First-principles data

Compound & Symmetry & System & Functional & Remark & Result \\
\hline
CuCoCl$_3$Br & P1 & - & PBEsol & - & net magnetic moment μ 0.7 μB/atom \\
YFe$_4$Sn$_6$ & I$\bar{4}$2m & (001) facet, 9.4 Å film & BEEF-vdW & - & DOS near E$_F$ (about ±0.2 eV) 0.748 states/eV per atom; spin polarisation near the Fermi level -12.43 %; maximum spin magnetic moment on a single atom 2.387 μB \\
Rb$_2$KCoH$_6$ & Fm$\bar{3}$m & (110) facet, 8.8 Å film & r2SCAN & - & electron affinity (EA) 1.5 eV \\
Fe$_8$Pt & I4/mmm & (100) facet, 8.6 Å film & HISS & - & DOS near E$_F$ (about ±0.2 eV) 0.249 states/eV per atom; spin polarisation near the Fermi level -12.84 %; maximum spin magnetic moment on a single atom 3.363 μB \\
MnCoSe2 & P-4m2 & sheet, 2 layers & PBEsol+DMFT & - & theoretical bandgap 0.0 eV \\
ordered HfSnS$_{3.5}$Se$_{0.5}$ & Pm & - & rVV10 & - & theoretical E$_{gap}$ (HOMO-LUMO) 0.000 eV \\
BaPd$_2$PAs & I4/mmm & point defect V$_{\mathrm{P}}^{×}$, 30-atom cell, from the pure elements & PET-OMat-S (machine-learned potential) & - & defect formation energy 1.0 eV \\
ordered LaZnSi$_{0.25}$Ge$_{0.75}$ & Imm2 & - & r2SCAN & - & average bond length from Ge to its 3 closest atoms 2.459 Å \\
In$_2$AlAsSb$_2$ & P1 & - & HSE12 & doubtful & 589 nm refractive index 3.955 \\
Ba5Se3STe & Cm & - & HSE06 & - & formation energy per atom -2.2 eV atom⁻¹ \\
VIr$_5$ & Cmmm & (010) facet, 11.4 Å film & r²SCAN+SOC & - & DOS near E$_F$ (about ±0.2 eV) 0.808 states/eV per atom \\
NiCu$_3$ & Pmmn & (001) facet, 4.3 Å film & MACE-MPA-0 (machine-learned potential) & - & surface energy γ 1.4 J/m2 \\
Sc$_3$HfSn$_2$C$_2$ & P3m1 & (11$\bar{2}$0) facet, 8.3 Å film & r²SCAN+SOC & - & E$_{vac}$ − E$_F$ 3.3 eV \\
TiBiSe$_2$ & P$\bar{6}$m2 & (11$\bar{2}$0) facet, 3.5 Å film & r2SCAN & - & average nearest-neighbor distance 2.598 Å; extent of the slab's atomic coordinates along the surface normal 2.057 Å; shortest interatomic distance 2.501 Å \\
LaScZn$_4$ & F$\bar{4}$3m & point defect Sc$_{\mathrm{La}}^{×}$, 24-atom cell, from the pure elements & r2SCAN & - & defect formation energy 0.0 eV \\
ScIn2AlN4 & Pm & - & PET-MAD-S 1.6 (machine-learned potential) & - & shear modulus (VRH average) 63.10 GPa; E$_{VRH}$ 166.3 GPa; Voigt-Reuss-Hill Poisson ratio ν$_{VRH}$ 0.318; longitudinal acoustic velocity (polycrystalline average) 6.646 km s⁻¹; transverse elastic wave velocity in the polycrystal 3.435 km s⁻¹; θ$_D$ from the mean sound velocity 476.4 K \\
Mn$_2$Co$_3$Ge & Cmmm & - & PBEsol & - & net magnetic moment μ 1.5 μB/atom \\
W4Mo3 & R3m & - & HSE06 & - & DOS near E$_F$ (about ±0.2 eV) 0.355 states/eV per atom \\
Ti$_4$NbGe$_3$ & I4/mcm & - & PET-MAD-S 1.6 (machine-learned potential) & - & lowest optical phonon frequency at Γ (imaginary shown as negative) 100.8 cm⁻¹ \\
CaCuSn & P$\bar{6}$2m & - & r²SCAN+D3(BJ) & - & DOS near E$_F$ (about ±0.2 eV) 0.388 states/eV per atom \\
Pb5S3SeTe & Imm2 & - & HISS+SOC & doubtful: the gap is so narrow that the bands may be inverted & effective mass of electrons 0.07 mₑ \\
Ti$_4$TaMn & C2/m & - & PBEsol & - & formation energy per atom -0.1 eV atom⁻¹ \\
ordered Sb$_2$Se$_{0.5}$Te$_{2.5}$ & R3m & - & PET-MAD-S 1.6+D3(BJ) (machine-learned potential) & - & bulk elastic modulus 34 GPa \\
LaCoC2 & Cc & (010) surface, 13.5 Å film & WC & - & ionization potential (IP) 3.0 eV \\
K$_2$MgGeSe$_4$ & I$\bar{4}$2m & (100) facet, 11.9 Å film & HSE06 & - & ionization potential (IP) 6.4 eV \\
TiMnIrGe & F$\bar{4}$3m & (110) facet, 10.5 Å film & PBEsol & - & net magnetic moment μ 0.2 μB/atom \\
BaSr2Ga2Si2 & Immm & - & PET-OMat-S (machine-learned potential) & - & bulk elastic modulus 39 GPa \\
MgVO$_3$ & Cmcm & (010) facet, 5.1 Å film & LDA & doubtful: it includes the strain energy of another functional's geometry & surface energy γ 0.9 J/m2 \\
CaCoSb$_2$ & - & (101) surface slab, about 8 Å thick (on the ordered crystal's own axes) & TASK & doubtful & E$_{vac}$ − E$_F$ 4.1 eV \\
Ga6Al2N3As5 & P1 & - & HSE06 & doubtful: the step to a band edge, which was taken from another method's bands, may not hold here & theoretical E$_{gap}$ (HOMO-LUMO) 0.123 eV \\
HfNb2Sn & P21/m & (010) surface, 3.6 Å film & r2SCAN & - & surface energy γ 2.0 J/m2 \\
TlHgInCl$_6$ & P312 & - & r2SCAN & - & effective mass of electrons 0.81 mₑ \\